First-principles data

EtOH adsorbed on bare amorphous Al2O3, adsorbed as the whole molecule, 0.90 per square nanometre | r2SCAN+rVV10 (remark: one small patch, and a learned potential made the glass; at best metastable, as a reacted form is lower in r2SCAN+rVV10) | substrate deformation energy E<sub>def</sub>,sub: 0.29 eV | adsorbate preparation energy: 0.06 eV | interaction energy between the deformed adsorbate and the deformed surface: -1.93 eV | non-local dispersion part of the adsorption energy: -0.20 eV
EtSH adsorbed on GaAs(100)-(2×2), ending in As dimers with one H each, adsorbed as the whole molecule, 0.78 per square nanometre | r2SCAN+rVV10 | substrate deformation energy E<sub>def</sub>,sub: 0.00 eV | adsorbate preparation energy: 0.00 eV | interaction energy between the deformed adsorbate and the deformed surface: -0.44 eV | non-local dispersion part of the adsorption energy: -0.24 eV
SiHMe3 adsorbed on Si(111), with one CH3 on each top Si atom, adsorbed as the whole molecule, 0.87 per square nanometre | r2SCAN+rVV10 | substrate deformation energy E<sub>def</sub>,sub: 0.00 eV | adsorbate preparation energy: 0.00 eV | interaction energy between the deformed adsorbate and the deformed surface: -0.27 eV | non-local dispersion part of the adsorption energy: -0.21 eV
SiMe3(NMe2) adsorbed on bare amorphous HfO2, adsorbed as the whole molecule, 0.84 per square nanometre | r2SCAN+rVV10 (remark: one small patch, and a learned potential made the glass) | substrate deformation energy E<sub>def</sub>,sub: 0.34 eV | adsorbate preparation energy: 0.38 eV | interaction energy between the deformed adsorbate and the deformed surface: -2.52 eV | non-local dispersion part of the adsorption energy: -0.58 eV